First-principles data

1. Ag₂SiS₃ in Cmc2₁: HSE heat of formation -0.5 eV/atom
2. MoZrSnSe₆ in R3: BEEF-vdW heat of formation -0.6 eV/atom